Computed values

| compound | symmetry | theory | remark | bulk modulus [GPa] |
|---|---|---|---|---|
| orthorhombic AgC2N3 | Cmcm, #63 | MACE-MPA-0+D3(BJ) (machine-learned potential) | doubtful: it relaxed to a cell whose proportions differ from the given one's by over 8% | 19 |